1. decomposition step of surface-bound cyclic C(CHC)CHCHCHCH to cyclic C(CC)CHCHCHCH plus adsorbed H on Mo(110): harmonic transition-state theory on RPBE//rev-vdW-DF2 lg(k_fwd/s⁻¹) at 200 °C 5.6, lg(k_fwd/s⁻¹) at 300 °C 6.9, lg(k_fwd/s⁻¹) at 400 °C 7.9, lg(k_rev/s⁻¹) at 300 °C, site-normalised, unit coverages 4.6